Simulation summary

crystal & symmetry & case & theory & remark & defect formation energy [eV] \\
\hline
RhWNb6 & I4/mmm, #139 & neutral vacancy on the Nb sublattice (8-fold site), 32-atom simulation cell, with respect to the elemental phases & PBEsol & - & 3.28 \\
Cu3Pt2 & C2/m, #12 & neutral interstitial C, supercell of 30 atoms, under copper-rich conditions & PET-OMAD-S (machine-learned potential) & - & 1.90 \\
Sn2Cs2O3 & R-3m, #166 & neutral vacancy on the Cs sublattice (site 1 of 2), 28-atom simulation cell, with respect to the elemental phases & rVV10 & doubtful: it includes the strain energy of another functional's geometry & 3.08 \\
In2CdGeN4 & I-42m, #121 & neutral Cd interstitial, 32-atom simulation cell, with respect to the elemental phases & TPSS & doubtful: it includes the strain energy of another functional's geometry & 5.69 \\
Al5Rh2Hf & I4/mmm, #139 & neutral vacancy on the Rh sublattice, 40-atom simulation cell, with respect to the elemental phases & MACE-MPA-0 (machine-learned potential) & - & 2.05 \\
Zn2AgHf2 & P4/mbm, #127 & neutral vacancy on the Ag sublattice, 30-atom simulation cell, with respect to the elemental phases & r2SCAN+SOC & doubtful: it includes the strain energy of another functional's geometry & 2.22 \\
CeNiZn & P-62m & neutral Ni vacancy (6-fold site), 27-atom cell, from the pure elements & PBEsol & - & 1.24 \\
Pd2BaGeAs & I4/mmm, #139 & neutral Ge-on-As antisite, 30-atom simulation cell, with respect to the elemental phases & r²SCAN & - & 0.56 \\
Sn3NiPd12 & P4/mmm, #123 & neutral interstitial N, 32-atom simulation cell, with respect to the elemental phases & PET-OMat-S (machine-learned potential) & - & 0.70 \\
Zr2RuGa3 & P63/mmc & neutral Zr vacancy, 36-atom cell, from the pure elements & PET-MAD-S 1.6 (machine-learned potential) & - & 2.51 \\
Fe6B2Si & Immm, #71 & neutral Si-on-B antisite (9-fold site), 36-atom simulation cell, with respect to the elemental phases & TM & doubtful: it includes the strain energy of another functional's geometry & 1.65 \\
Nb2YBa3O9 & P-3m1, #164 & neutral vacancy on the Ba sublattice (site 2 of 2), 30-atom simulation cell, with respect to the elemental phases & SOGGA & doubtful: it includes the strain energy of another functional's geometry & 3.11 \\
GaInScN3 & C2/m, #12 & neutral interstitial H, 24-atom simulation cell, with respect to the elemental phases & r²SCAN & - & 2.04 \\
SnGe2Te3 & P3m1, #156 & neutral interstitial O, 24-atom simulation cell, with respect to the elemental phases & r2SCAN+rVV10 & - & -0.73 \\
Cu5Si & P-62m, #189 & neutral vacancy on the Si sublattice, supercell of 36 atoms, under silicon-rich conditions & PET-MAD-S 1.6 (machine-learned potential) & - & 1.79 \\
Cu4RhCa & F-43m, #216 & neutral vacancy on the Rh sublattice, 24-atom simulation cell, with respect to the elemental phases & r2SCAN+D3(BJ)-ATM & - & 1.04 \\